First-principles data

| formula | symmetry | system | method | remark | result |
|---|---|---|---|---|---|
| NbTi2Si2Ge | P2/m, #10 | biaxially strained by +4.5% in the (001) plane, cell otherwise fixed | GGA-PBEsol | - | density of states within about 0.2 eV of the Fermi level 0.604 states/eV per atom; energy relative to the unstrained cell 58.06 meV/atom; mean in-plane stress, positive in tension 12.59 GPa |
| SrCu2Sb2 | P4/nmm | - | revTPSS | - | density of states within about 0.2 eV of the Fermi level 0.303 states/eV per atom |
| TiW | Pm-3m, #221 | (001)-plane biaxial strain: -0.5% | GGA-PBEsol | - | density of states within about 0.2 eV of the Fermi level 1.610 states/eV per atom; mean Fermi velocity 4.599 10⁵ m/s; energy relative to the unstrained cell 0.677 meV/atom; mean in-plane stress, positive in tension -0.965 GPa |
| Ag2SnSi | Pmn21 | on the lattice of Pt2SnSi | rev-vdW-DF2 | - | density of states within about 0.2 eV of the Fermi level 0.356 states/eV per atom |
| Sr2MgReO6 | Fm-3m, #225 | at 10 GPa | GGA-PBE | - | density of states within about 0.2 eV of the Fermi level 0.369 states/eV per atom; spin polarisation near the Fermi level 59.93 % |
| Co2NiSi6 | I4/mmm | +2% biaxial strain in the (100) plane, other dimensions held | GGA-PBE | - | density of states within about 0.2 eV of the Fermi level 0.281 states/eV per atom; energy relative to the unstrained cell 12.08 meV/atom; mean in-plane stress, positive in tension 7.078 GPa |
| NbWTe4 | - | nanosheet, under an in-plane biaxial strain of +1% | LDA | doubtful: the average over energy may be far from the value at the Fermi level itself, and can even change the other way | density of states within about 0.2 eV of the Fermi level 0.699 states/eV per atom |
| Ba2Sb | I4/mmm | - | r²SCAN | - | density of states within about 0.2 eV of the Fermi level 0.509 states/eV per atom |
| Ta3SiGe4 | P-43m, #215 | - | GGA-PBEsol | - | density of states within about 0.2 eV of the Fermi level 0.670 states/eV per atom |
| Pb2NCl | R-3m | - | LDA | - | density of states within about 0.2 eV of the Fermi level 0.124 states/eV per atom; shear modulus (Hill average) 27.16 GPa; Young's modulus (Hill average) 72.31 GPa; elastic constant C11 99.80 GPa; elastic constant C12 43.38 GPa; elastic constant C13 59.21 GPa |
| LaNiZnSi | Cmmm, #65 | - | r²SCAN | - | density of states within about 0.2 eV of the Fermi level 0.721 states/eV per atom |
| TiW2B6 | R-3m, #166 | - | GGA-PBE | - | density of states within about 0.2 eV of the Fermi level 0.404 states/eV per atom |
| Na3Sb | Pmm2 | - | PBEsol+D3(BJ) | - | density of states within about 0.2 eV of the Fermi level 0.228 states/eV per atom |
| W6RhPt | P4/mmm, #123 | (001)-plane biaxial strain: +1% | LAK | - | density of states within about 0.2 eV of the Fermi level 0.790 states/eV per atom |
| Fe4Co5Pt | Cmmm, #65 | ε_[001] = -1%, uniaxial | GGA-PBEsol | - | density of states within about 0.2 eV of the Fermi level 0.969 states/eV per atom; spin polarisation near the Fermi level -64.03 %; largest spin moment on one atom 2.579 μB; energy relative to the unstrained cell 0.828 meV/atom; uniaxial stress, positive in tension -2.067 GPa |
| Co3Ni2 | C2/m, #12 | - | LDA (VWN) | - | density of states within about 0.2 eV of the Fermi level 1.008 states/eV per atom; spin polarisation near the Fermi level -67.32 %; largest spin moment on one atom 1.640 μB |
| NaCu4Sb2 | R-3m, #166 | - | GGA-PBE | - | density of states within about 0.2 eV of the Fermi level 0.260 states/eV per atom |
| Zr3Nb3C4 | P3m1, #156 | at 5 GPa | GGA-PBEsol | - | density of states within about 0.2 eV of the Fermi level 0.499 states/eV per atom |
| MoZrV2Si4 | Pmm2, #25 | - | TPSS | - | density of states within about 0.2 eV of the Fermi level 0.636 states/eV per atom |
| BaAl2 | Fd-3m, #227 | - | PBEsol+D3(BJ) | - | density of states within about 0.2 eV of the Fermi level 0.544 states/eV per atom; shear modulus (Hill average) 37.68 GPa; Young's modulus (Hill average) 90.98 GPa; elastic constant C11 101.2 GPa; elastic constant C12 27.09 GPa; elastic constant C44 38.11 GPa |
| HfTiSi2 | P2_1/m, #11 | ε_[100] = -1.6%, uniaxial | optB88-vdW | - | density of states within about 0.2 eV of the Fermi level 0.278 states/eV per atom |
| Li4SnSiP4 | Amm2, #38 | at 12 GPa | SCAN | - | density of states within about 0.2 eV of the Fermi level 0.161 states/eV per atom |
| LiCdSn | P6_3/mmc, #194 | - | revPBE+D3(BJ) | doubtful | density of states within about 0.2 eV of the Fermi level 0.372 states/eV per atom |
| Ag2PbSnS4 | C2/m, #12 | ε_[100] = +1.6%, uniaxial | GGA-PBEsol | - | density of states within about 0.2 eV of the Fermi level 0.217 states/eV per atom; energy relative to the unstrained cell 0.925 meV/atom; uniaxial stress, positive in tension 0.956 GPa |